Calculated properties

DFT-LDA run on AuF4Na (I4/mcm, tetragonal) finished: computed energy band gap = 1.71 eV
BEEF-vdW run on Fe3Ge (Pm-3m, cubic), -3% [111] uniaxial strain, lateral dimensions fixed (remark: without LO-TO splitting) finished: highest-frequency Γ mode without LO–TO splitting = 299 cm⁻¹
DFT (PBEsol) run on Br2FrK2ORb (I4mm, tetragonal) finished: volume per atom = 34.4 A^3/atom
DFT (r2SCAN) run on CaSc2ZrO6 (R-3) finished: static dielectric constant κ = 15.5
DFT (r2SCAN) run on Br6Cs2FrI3 (C2/m, monoclinic) finished: lowest Γ-point phonon frequency excluding acoustic modes (imaginary reported as negative) = 25.30 cm⁻¹, average ε_∞ = 3.544, direction-averaged n(0) = 1.883
MS2 run on Ir5V3 (Amm2, orthorhombic) (remark: doubtful: it includes the strain energy of another functional's geometry) finished: heat of formation = -0.50 eV atom⁻¹
rVV10 run on BrGaSe (P21/m, monoclinic) finished: direction-averaged hole mass m_h (harmonic mean) = 0.629 m_e, G_VRH = 9.76 GPa, polycrystalline Young's modulus (Hill) = 24.84 GPa, Poisson's ratio (Voigt–Reuss–Hill average) = 0.273
PBEsol+D3(BJ) run on AgBr2Rb (P4/nmm, tetragonal) finished: computed E_g (direct) = 2.224 eV